Compound  Symmetry  System  Theory  Remark  Result
InBN2  #122  (1 1 0)-oriented surface, 4.8-Å-thick slab  DFT (LDA)  -  electron affinity 4.49 eV
Ti4In  #71  -  BLYP  -  density of states within about 0.2 eV of the Fermi level 1.293 states/eV per atom
InGa6AlN8  #156  neutral Ga vacancy (V_Ga) (site 2 of 6), supercell size: 48 atoms  DFT (PBEsol)  doubtful: the moment doesn't fit the electron count, so bands are partly filled on this k-mesh  net spin moment of the cell 2.53 μB; largest spin moment on one atom 0.486 μB
Ti2Nb3CN4  #187  neutral C vacancy (V_C), supercell size: 40 atoms  DFT (r2SCAN)  -  density of states within about 0.4 eV of the Fermi level 0.402 states/eV per atom
Hf2Sb  #139  -  vdW-DF2  -  density of states within about 0.4 eV of the Fermi level 0.719 states/eV per atom
Y4FeGe8  #25  -  DFT (r2SCAN)  -  lattice constant a 3.949 Å; lattice constant b 4.104 Å; lattice constant c 16.48 Å
LaIr4B4  #86  (0 0 1)-oriented surface, 5.9-Å-thick slab  DFT (r2SCAN)  -  mean distance to the nearest neighbour 2.111 Å; distance between the film's outermost nuclei 4.375 Å; shortest distance between two atoms 1.980 Å
Sc3Si5  #157  neutral H interstitial defect (H_i), 24-atom simulation cell, Sc-rich chemical potentials  hybrid DFT (HSE06)  doubtful: it includes the strain energy of another functional's geometry  formation energy 0.21 eV
FeSi2  #64  Zn incorporated on the Si sublattice (Zn_Si) (site 1 of 2), 1 out of 16  r2SCAN+rVV10  -  net spin moment of the cell 2 μB; largest spin moment on one atom 1.374 μB
WMo3S6Se2  #44  neutral H interstitial defect (H_i), 24-atom supercell, elemental reference states  GAM  doubtful: it includes the strain energy of another functional's geometry  formation energy 1.51 eV
Ta6CrRu  I4/mmm  -  mBEEF  -  density of states within about 0.4 eV of the Fermi level 0.711 states/eV per atom
Y5P4Sb  #166  Si incorporated on the P sublattice (Si_P) (site 1 of 2), 1 out of 12  DFT (r2SCAN)  -  density of states within about 0.4 eV of the Fermi level 0.186 states/eV per atom